First-principles data

HSE06 predicts that Bi2GeS4 (R3m, #160) has a calculated least direct gap of 0.68 eV and a calculated band gap with spin-orbit coupling of 0.10 eV.

r2SCAN predicts that LaIr6Si4 (P-6m2, #187) has a root-mean-square Fermi velocity of 3.70 10⁵ m/s, a plasma frequency along a of 2.31 eV, a plasma frequency along b of 2.31 eV and a plasma frequency along c of 3.18 eV.

r2SCAN gives V6IrSi(211) (F4132, #210) a work function of 4.18 eV.

DD-RSH-CAM with spin-orbit coupling gives InGaN2 (Pmc21, #26) a calculated excess of the least direct gap over the band gap by DD-RSH-CAM of 0.00 eV.

HSE06 gives a neutral vacant Te site in Cu2BeSnTe4 (I-4, #82) (Te-rich conditions) a formation energy of 1.79 eV.

r2SCAN gives Sc4PS3 (I4/mmm, #139) a density of 3.54 g/cm³, an energy above competing phases of 0 meV/atom, a cohesive energy of 5.59 eV/atom and a states at Fermi level of 0.40 per eV per atom.

r2SCAN predicts that MgPt5 (Cmmm) has a shear modulus of 87 GPa and a Young's modulus of 231 GPa.

HSE06 predicts that HfVN2 (P63/mmc, #194) has a calculated band gap of 0.94 eV.

r2SCAN predicts that Dy4Ni3Ge(001) (Pmm2, #25) (remark: on the first side of (001), with the saddle 0.19 eV below the gas) has a barrier to splitting gaseous NH3 in r2SCAN of 0.00 eV.

r2SCAN gives Ta5W4(110) (I4/mmm, #139) a surface energy of 2.92 J/m².

r2SCAN gives the dilute limit of Cd doping in Zr3GaC2 (P63/mmc, #194) a heat of solution of Cd of 0.27 eV, a heat of solution of Cd at saturation of 0.36 eV and a change of volume by one atom of Cd of 4.4 Å³.

r2SCAN predicts that Al2VO5 (Cmcm, #63) has a calculated band gap of 0.08 eV.